Simulation summary

RPBE run on Ru replacing Sc at the coincidence interface between Al3Sc(111) and Ti(0001), solute coverage 1 atom per 0.87 nm², 1:4 coincidence cell, 0° rotation, Ti strained -1.6% and -1.6% (remark: the same calculation in r2SCAN missed its lab check; an idealized interface, with no sites tried inside the Ti; the conductor would break within itself first) finished: Rice-Wang embrittlement energy per solute atom, signed negative for embrittlers and positive for cohesion enhancers, solute ending up on the Ti fracture surface = 2.10 eV
DD-PBE0 on HSE06 geometries run on zinc-blende GaAs [F-43m], N on As's site next to S on As's site, charge 0, spin 1/2, about Cs symmetry, nucleus: Ga with 1 N at 2.08 Å, 2 As at 2.55 Å and 1 S at 2.72 Å, with the most spin (remark: this charge is never the stable one; probably depends on the cell's size; the isotropic part lacks core polarization) finished: gallium-69 contact hyperfine constant = 2077 MHz, dipolar hyperfine coupling T(⁶⁹Ga) (A∥ = A_iso + 2T) = 15.2 MHz
GGA-PBEsol run on β-phase Si3N4 (0001) surface with areal densities of 6.0 OH/nm² and 6.0 NH/nm², band of the O-H stretch of hydrogen-bonded OH bonded to Si (one mode per cell) at the reacting site after the step O-H* + SiMe3(NMe2) → O-SiMe3* + HNMe2, supercell cross-section 1.5 nm² (remark: not checked against measurements; the product may have lower forms; rough, from few k-points) finished: IR band intensity per simulation cell (sum over both field directions parallel to the surface) = 1600 km/mol
r²SCAN run on C replacing Si near the interface between nitrided SiO2 and the 4H-SiC(11-20) substrate, 4H-SiC, 2.3 Å in from interface 1, bonding 3 C + 1 N (remark: one site in one model; shallow levels aren't counted) finished: charge state of lowest formation energy for EF from Ev to Ec of 4H-SiC = 0.00 e
LAK on r²SCAN geometries run on amorphous oxide of Ga and Zn in the atomic ratio 5:1, O atom (bonded to 2 Ga and 1 Zn at 1.81 to 1.96 Å), defect-free quenched configuration #6 (remark: such values missed their lab check; a learned potential made the glass) finished: C_Q(¹⁷O) = 4.94 MHz
r²SCAN+rVV10 run on a shorted capacitor of wurtzite Al0.67Sc0.33N (0001) on Pt(111) and under Nb-ended NbN(111), 8 cation planes thick, ordered alloy with zigzag chains of the rarer cation, fcc Pt and rock-salt NbN strained to fit the film, abrupt single-domain model, polarized toward the top interface (remark: not checked against measurements) finished: mean out-of-plane polar shift between the cation and anion sublattices in the bulk = 0.50 Å
r²SCAN molecular dynamics run on reconstructed amorphous SiO2 with free OH after addition of HF at 0.7 per nm², recoil ejection of F from the surface, 8.694 eV F recoil perpendicular to and away from the surface, outermost site, 1 F–Si surface bond, cell area 1.45 nm², 0 K, one run (remark: a learned potential made the glass) finished: out-of-plane kinetic energy of the fluorine atom at 5.97 fs = 6.79 eV, out-of-plane kinetic energy of the fluorine atom at 13.03 fs = 4.46 eV, out-of-plane kinetic energy of the fluorine atom at 21.64 fs = 2.84 eV, out-of-plane kinetic energy of the fluorine atom at 30.64 fs = 2.07 eV, out-of-plane kinetic energy of the fluorine atom at 42.64 fs = 1.63 eV, out-of-plane kinetic energy of the fluorine atom at 54.64 fs = 1.42 eV
r²SCAN+rVV10//rev-vdW-DF2 run on adsorbed (CH3)2NNH2 on Ir(111) bearing 1.9 preadsorbed 1,1,1,5,5,5-hexafluoroacetylacetonate (hfac) groups per nm², 1.61 nm² cell, hfac: hexafluoroacetylacetonate (remark: the same calculation in rev-vdW-DF2 missed its lab check on clean surfaces; the clean surface's cell may differ in width) finished: shift in adsorption energy vs. the clean surface (positive if weaker) = -0.45 eV
PBEsol on r²SCAN geometries run on hexagonal niobium(III) nitride (NbN) [P-6m2, No. 187], Sb(i) defect (remark: not checked against measurements; it pushes an atom of N off its site) finished: E_sol(Sb) vs. bulk Sb = 13.21 eV
GGA-PBEsol run on zinc-blende ZnS [F-43m], Si migration by the interstitial mechanism, path: the lowest for long-range travel, charge 0 (remark: a doubtful electronic state; not checked against measurements) finished: diffusion energy barrier = 0.56 eV
r²SCAN run on m-hafnium dioxide, nearest-neighbor La(Hf)–C(O) pair, O site, CN = 3 (Hf), d_avg = 2.08 Å, M = 1 μB (q = +2), 2 μB (q = +1), metastable at q = +2 (remark: it has rearranged away from the named sites; one charge is never the lowest (negative U); from an extrapolated curve; such barriers missed their lab check, and real ones can be far lower) finished: height of the crossing point above the initial-state minimum in the configuration coordinate diagram, electron capture at q = +2 = 0.45 eV
rev-vdW-DF2 run on Ni substituted for a single top-layer Ti atom at the Si/Ti-terminated (131) face of C54-structured TiSi2, a < b < c setting (remark: this method missed its lab check on pure metals) finished: energy of substituting an atom from ferromagnetic solid nickel for titanium, with the removed atom going to solid titanium = -0.02 eV, E_segr from a like site at 4.6 Å depth to this site (negative if exothermic) = -1.78 eV
ωB97X-D3(BJ) run on gaseous Mg(SiMe3)Cl⁻, doublet, anion of: chloro(trimethylsilyl)magnesium finished: charge on the Mg atom from Hirshfeld population analysis (HPA) = -0.04 e, Hirshfeld charge of the Si(CH3)3 ligand = -0.46 e, charge on the Cl atom from Hirshfeld population analysis (HPA) = -0.50 e, unpaired spin population on magnesium from Hirshfeld analysis = 0.79, Hirshfeld spin population on the trimethylsilyl ligand = 0.16, unpaired spin population on chlorine from Hirshfeld analysis = 0.04
LAK on r²SCAN geometries run on amorphous In-Ga oxide (In:Ga = 1:1), Ga atom (bonded to 4 O; 3.73 Å from the defect) at an O vacancy (charge +2; the missing O was bonded to 1 In and 2 Ga; nearest metals In at 2.4 Å, Ga at 2.9 Å, In at 3.3 Å, Ga at 3.4 Å and Ga at 3.5 Å) (remark: such values missed their lab check; a learned potential made the glass; includes a lasting rearrangement of the glass) finished: quadrupole interaction constant C_Q of the ⁷¹Ga nucleus = 8.6 MHz
HSE06 on r²SCAN geometries run on heavily beryllium-doped AlAs (F-43m, 1.4×10²¹ dopant atoms/cm³ on 6.25% of the aluminum sites), regularly spaced neutral dopants, constrained to the pristine r2SCAN cell, no SO coupling (remark: not checked against measurements) finished: VBM shift upon doping, with host-core alignment = 0.161 eV, band-unfolding weight of the VBM state = 99 %, Be-projected weight of the valence-band edge = 1.5 %, doping-induced conduction band edge shift (aligned at the host cores) = 0.115 eV, CBM spectral weight = 100 %, proportion of the CBM wavefunction residing on Be = 2.3 %
LAK with a full core hole on r²SCAN geometries run on amorphous oxide of In and Zn in the atomic ratio 1:1, O atom (neighbours In at 2.07 Å (which has 5 O), In at 2.21 Å (6 O), In at 2.26 Å (6 O), In at 2.51 Å (5 O); 2.67 Å from the defect) at an O vacancy (charge 0; the missing O was bonded to 4 In; nearest metals In at 1.4 Å, In at 2.0 Å, In at 2.4 Å, In at 2.5 Å and Zn at 3.3 Å) (remark: such values missed their lab check; a learned potential made the glass) finished: shift in the O K-edge absorption threshold with respect to the same atom without the defect = -0.40 eV, O K-edge absorption centroid shift relative to the same atom without the defect = -0.01 eV
r²SCAN+rVV10 run on shorted capacitor of monoclinic (P21/c) ZrO2 (001) between O-ended IrO2(100) electrodes, 8 cation planes thick, clamped to the polar phase's lattice, twofold axis a along the polar phase's long axis, rutile IrO2 strained to fit the film, single domain, at the narrower of its two interfaces (remark: not checked against measurements; an electrode reconstructed; the film reconstructed here) finished: area-normalised count of contacts from film oxygen to electrode iridium = 8.8 per nm², shortest contact distance between film O and electrode Ir atoms = 1.95 Å, ⟨d⟩ of O(film)–Ir(electrode) contacts = 2.06 Å, area-normalised count of contacts from film zirconium to electrode oxygen = 10.0 per nm², shortest contact distance between film Zr and electrode O atoms = 2.02 Å, ⟨d⟩ of Zr(film)–O(electrode) contacts = 2.23 Å
B3LYP-D4/C-PCM run on the second intermediate in the aqueous cleavage of the Si-O bond of Si(OH)2-O in the ring Si(OH)2O(SiH2O)4 (a cluster model of SiO2) by two HF, 3 further explicit waters, etchant at 1 mol/L, its parts already together, associative path; at this point: adduct finished: r(Si–O_leaving) = 1.870 Å, internuclear separation R(Si–F) of the new bond = 1.702 Å, angle between the newly bound group and the leaving group at the reaction center = 179 °
HSE06 on r²SCAN geometries run on cubic elemental silicon (Si) [Fd-3m, No. 227], substitutional O on the Si site at a perfect screw dislocation, Burgers vector 1/2⟨110⟩, line along ⟨110⟩, core structure: glide set, reconstructed with a double period, one defect per 15.4 Å of line (remark: the same calculation in r2SCAN missed its lab check) finished: defect–dislocation binding energy at EF = EV + 0.22 eV, positive for attraction = 2.52 eV, defect–dislocation binding energy at EF = EV + 0.95 eV, positive for attraction = 2.38 eV
r²SCAN+rVV10 run on Ca/Hf co-substituted wurtzite AlN with cation-site fractions of 16.7% Ca and 16.7% Hf, film orientation (0001), biaxial strain -2%, one Al32Ca8Hf8N48 SQS, switching path: uniform, via layered hexagonal (remark: not checked against measurements) finished: energy barrier to polarisation reversal, ΔEb = 447.6 meV per formula unit, energy of the switched state relative to the initial state, with the dopant sites unchanged = -15.5 meV per formula unit, half the switched polarization along c = 123.7 μC cm⁻²
rev-vdW-DF2 run on clean GaN(10-10), ordered monolayer of the amine C12H27N (R-NH2 → RNH2*, R = dodecyl), packing density 4.06 molecules/nm², 2 per supercell (remark: this kind of calculation missed its lab check; such changes were mostly too negative; protons moved, so the layer isn't quite the equation's product) finished: work function change upon coating (vacuum level shift, no band bending) = -1.83 eV
HSE run on Ge_Ga-H complex near the a-HfO2/a-InGaZnO4 interface, 2.9 Å deep in a-InGaZnO4, measured from interface 1 (remark: one site in one model; not checked against measurements) finished: binding energy Eb referenced to an isolated H atom, positive for a bound state, for the Fermi level at the valence band maximum of amorphous InGaZnO4 = 5.33 eV, H binding energy with EF at midgap of a-InGaZnO4 (free-atom reference, positive = bound) = 4.01 eV, energy required to remove the H atom to a free atom, with the Fermi level at the CBM of amorphous InGaZnO4 = 2.70 eV
optB88-vdW//rev-vdW-DF2 run on CH2 adsorbed on Mo(110) with a precoverage of 12.5 CO nm⁻², cell cross-section 1.12 nm^2 (remark: the same calculation in rev-vdW-DF2 missed its lab check on clean surfaces) finished: ΔE_form (ref. CH4(g) and H2(g)) = 1.20 eV, shift in adsorption energy vs. the clean surface (positive if weaker) = 0.90 eV
r²SCAN+rVV10 run on ZrO2 (polar orthorhombic, No. 29) doped with Sc and Mo on 12.5% and 6.25% of the cation sites respectively, stress-free boundary conditions, one quasirandom Zr26Sc4Mo2O64 simulation cell, whole-cell polarization switching that swaps polar and spacer layers (remark: the band's highest image may be no saddle; another path to the same state is lower) finished: VTS per cation = 36.57 Å3, theoretical bandgap energy (at the transition state) = 2.61 eV
RPBE//rev-vdW-DF2 run on the reaction SiCl2I2* → SiClI2* + Cl* on Co/Si-terminated CoSi2(110) (remark: not checked against measurements) finished: reaction energy with each species adsorbed separately = -0.80 eV
r²SCAN run on cubic niobium(IV) carbide (NbC) [Fm-3m, No. 225], boron trapped by the carbon vacancy (remark: not checked against measurements) finished: base-10 logarithm of the number of vacancies per host atom needed to bind half of the boron atoms at 100 °C = -43.7, base-10 logarithm of the number of vacancies per host atom needed to bind half of the boron atoms at 400 °C = -24.0, base-10 logarithm of the number of vacancies per host atom needed to bind half of the boron atoms at 800 °C = -14.9
PBEsol on r²SCAN geometries run on monoclinic HfO2(010) between Mo(110) electrodes with 5.6 more O per nm², O vacancy (4.4 Å into the monoclinic HfO2(010) from the electrode's outer plane; nearest its centre are Hf at 2.1 Å, Hf at 2.1 Å and Hf at 2.2 Å) in a stack (remark: atoms' shifts narrowly missed their lab check; one small model of the interface) finished: defect-induced initial-state Hf 4f binding-energy shift for one atom 2.1 Å from the defect center (lower-valued of 2 site types at that distance) = -0.26 eV, initial-state Hf 4f BE shift due to the defect for the atom with the higher of 2 distinct values 2.1 Å from its center = -0.04 eV, defect-induced initial-state Hf 4f binding-energy shift for one atom 2.2 Å from the defect center (lower-valued of 2 site types at that distance) = -0.25 eV, initial-state Hf 4f BE shift due to the defect for the atom with the higher of 2 distinct values 2.2 Å from its center = -0.14 eV, defect-induced initial-state O 1s binding-energy shift for one atom 2.5 Å from the defect center (lower-valued of 2 site types at that distance) = 0.06 eV, initial-state O 1s BE shift due to the defect for the atom with the higher of 2 distinct values 2.5 Å from its center = 0.21 eV
LAK with a full core hole on r²SCAN geometries run on Ga2O3 with an amorphous structure, O atom (neighbours Ga at 1.85 Å (which has 4 O), Ga at 1.92 Å (5 O), Ga at 1.95 Å (5 O)), defect-free, melt-quenched sample 8, broadened by 1 eV, energy scale aligned to the experimental peak of ZnO (remark: not checked against measurements; a learned potential made the glass) finished: maximum cross-section σ_max of the 1st of 3 O K-edge absorption peaks = 1.20 Mb, O K-edge XAS peak cross-section (peak 2 of 3) = 0.63 Mb, oxygen K-edge X-ray absorption cross section at peak 3 of 3 = 0.65 Mb
PBEsol on HSE06 geometries run on alpha-Al2O3 [R-3c], interstitial Co, charge +1, spin 1, about S6 symmetry, nucleus: Co with 6 O at 2.05 Å and 2 Al at 2.18 Å, part of the defect and with the most spin (remark: not checked against measurements) finished: CQ(⁵⁹Co) = 4.08 MHz
DD-PBE0 on HSE06 geometries run on ordered Hf0.5Zr0.5O2 [Pc, No. 7], nearest-neighbor N(O)–F(O) pair, polar orthorhombic phase, Hf and Zr in alternate (001) planes, charge +1, spin 1/2, on the O site with 1 Hf and 2 Zr at a mean 2.11 Å and the O site with 2 Hf and 1 Zr at a mean 2.11 Å, about C1 symmetry, nucleus: F with 2 Zr at 2.14 to 2.29 Å and 1 Hf at 2.31 Å, part of the defect, 2.85 Å from the atom with the most spin (remark: this charge is never the stable one) finished: a_iso(¹⁹F) = -7.31 MHz, ¹⁹F axial hyperfine parameter (A∥ − a_iso)/2 = 1.88 MHz, Voronoi atomic spin population ρ = -0.002 electrons
r²SCAN with a full core hole run on amorphous oxide of In and Ga in the atomic ratio 1:2, mean spectrum of 8 random O atoms, defect-free, melt-quenched sample 1, broadened by 1 eV, energy scale aligned to the experimental peak of ZnO (remark: such values missed their lab check; a learned potential made the glass) finished: O K-edge onset energy (σ = 0.25 Mb) = 532.37 eV, E_centroid (O K-edge XAS, 528–548 eV) = 538.57 eV, energy position E_max of the only O K-edge XAS maximum = 534.0 eV
ωB97M-V/SMD//B3LYP-D4 run on INT1 for NH3-aided hydrolysis of the Ge–Si bond in Ge(SiH3)2(OH)–SiH3 (SiGe cluster model) in water, 3 further explicit waters, etchant at 1 mol/L, associative path; at this point: adduct finished: Ge(central)–Si(leaving) Wiberg index = 0.97, intrinsic atomic orbital partial charge on the central germanium atom = 0.32 e, IAO partial charge of the leaving silicon atom = 0.43 e